First-principles data

We ran r²SCAN+rVV10 on a free-standing (10-10) film of 6 cation layers cut from wurtzite (P63mc) GaN (at -2% biaxial strain, bare) (remark: not checked against measurements) and found that its effective coordination number in cation layer 1 (counted from the surface, mean of both faces) is 3.4, its effective coordination number in cation layer 2 (counted from the surface, mean of both faces) is 4.0 and its effective coordination number in cation layer 3 (counted from the surface, mean of both faces) is 4.0.
When an O vacancy with added H and F near the a-HfO<sub>2</sub>/a-In<sub>2</sub>O<sub>3</sub> interface (at a depth of 0.6 Å in amorphous In<sub>2</sub>O<sub>3</sub> from interface 1) is calculated with DFT (r2SCAN) (remark: one site in one model; shallow levels aren't counted; its depth differs with its charge), the stable charge across the gap of amorphous In2O3 is 2 e.